amorphous InGaZnO4, O atom (bonded to 3 In; 3.22 Å from the defect) at interstitial H (charge -1; as H on metal; nearest metals In at 1.8 Å, Zn at 2.0 Å, In at 2.2 Å, In at 2.7 Å and Zn at 2.8 Å)
functional: DFT (r2SCAN)
remark: such values missed their lab check; a learned potential made the glass; usually not the lowest form at this charge
¹⁷O quadrupolar coupling constant C_Q: 5.64 MHz
EFG asymmetry parameter η: 0.60